Simulation summary

Compound  Symmetry  Method  Result
Ti5ZnIn4  P4/mmm, no. 123  DFT (r2SCAN)  avg. Bader vol. (Ti) 13.6 Å3; avg. Bader vol. (Zn) 19.8 Å3; avg. Bader vol. (In) 24.0 Å3
LaMg2GaN  Cmcm  DFT (r2SCAN)  size of the Mg NMR quadrupolar coupling CQ 9.78 MHz; frequency of the uppermost Mg NQR line 2.76 MHz; Ga-site Vzz 8.95 ×10²¹ V/m²; electric field gradient asymmetry η at the gallium nucleus 0.81; size of the Ga NMR quadrupolar coupling CQ 37.0 MHz; frequency of the uppermost Ga NQR line 20.4 MHz
LuFeC2  Amm2  DFT (r2SCAN)  spectral reflectance R(λ) at 450 nm 36 %; spectral reflectance R(λ) at 550 nm 40 %; spectral reflectance R(λ) at 633 nm 43 %; spectral reflectance R(λ) at 650 nm 44 %
paratellurite (tellurium(IV) oxide)  -  DFT (r2SCAN)  electron effective mass for density of states calculations 2.7 m_e; effective density of states at the conduction band edge at 300 K 1.1e+20 per cm³; ΔE to next CB 0.71 eV; mh* 2.4 m_e; effective hole mass for density of states calculations 6.8 m_e; valence-band effective DOS at 300 K 4.5e+20 per cm³
KCd2AtO6  R3, no. 146  DFT (r2SCAN)  avg. Bader vol. (K) 17.6 Å3; avg. Bader vol. (Cd) 15.8 Å3; avg. Bader vol. (At) 11.7 Å3; avg. Bader vol. (O) 15.1 Å3
YSc2Cu3  P4/mmm, no. 123  DFT (r2SCAN)  imaginary part of the dielectric constant due to interband transitions at 0.5 eV 84; imaginary part of the dielectric constant due to interband transitions at 0.75 eV 50; imaginary part of the dielectric constant due to interband transitions at 1 eV 20; imaginary part of the dielectric constant due to interband transitions at 1.25 eV 11; imaginary part of the dielectric constant due to interband transitions at 1.5 eV 7.4; imaginary part of the dielectric constant due to interband transitions at 2 eV 6.8
Na3CmF8  I4/mmm  DFT (r2SCAN)  lightness in the CIE L*a*b* color space 32; CIELAB a* 2; CIELAB b* (+ yellow, − blue) -4; chroma C* 5
C15H9Br3N2O2  P1, no. 1  r2SCAN+rVV10  electron effective mass for density of states calculations 8.9 m_e; effective density of states at the conduction band edge at 300 K 6.7e+20 per cm³; ΔE to next CB 0.10 eV; mh* 7.1 m_e; effective hole mass for density of states calculations 8.0 m_e; valence-band effective DOS at 300 K 5.7e+20 per cm³
VMo8  I4/mmm, no. 139  DFT (r2SCAN)  incompressibility 264 GPa
Cs3Rb3MnCl8  R-3m  r2SCAN+U+rVV10  V/N 38.1 Å3/atom
Ag3IrBr2F6  C2/m, no. 12  DFT (r2SCAN)  Ir-site μ_spin magnitude (incl. SOC) 0.56 Bohr magnetons
RbCoRhSe3  P2_1/m, no. 11  DFT (r2SCAN)  maximum local spin magnetic moment μ_spin within a sphere 2.18 Bohr magnetons